Compound	Space group	Case	Functional	γ_surf [J m⁻²]
tetragonal ordered Si1.5Ge0.5C	I-4m2, #119	(100) face, 6.5 Å thick film	DFT-PBEsol	1.35
rhombohedral FePd	R-3m, #166	(11-20) face, 8.1 Å thick film	DFT-PBE	1.65